DFT results

compound & system & functional & energy relative to the unstrained cell [meV/atom] & mean in-plane stress, positive in tension [GPa] \\
\hline
baddeleyite-type TaNO & (010) plane strained biaxially by -0.8% & r2SCAN & 2.171 & -4.140 \\